GaSe, freestanding sheet, +1.2% in-plane biaxial strain
functional: DFT (PBEsol)
energy relative to the unstrained cell: 1.970 meV/atom
mean in-plane stress, positive in tension: 1.070 N/m